First-principles data

Task: estimate the r2SCAN result for hexagonal ScTiB4 in P6/mmm, No. 191.
Answer: net spin moment 0.00 μ_B/atom

Task: estimate the a calculation of effective masses (r²SCAN on HSE06+D3's structure, without spin-orbit coupling) result for wurtzite-stannite Cu2ZnSiS4.
Answer: DOS effective mass of electrons mde 0.30 m0, hole DOS mass 1.37 m0, avg. mh* 1.14 m0, minimum energy separation to the next conduction band for states near the CBM 0.30 eV, smallest principal value of the conduction-band effective mass tensor 0.21 m0 and effective electron mass mn* in the direction of largest mass 0.41 m0

Q: What does r2SCAN give for half-Heusler MgPdSb(100) surface?
A: The work function Φ is 4.30 eV.

Q: What does r2SCAN give for the (102) surface of Gd2Hg in I4/mmm?
A: The surface energy σ is 1.02 J m⁻².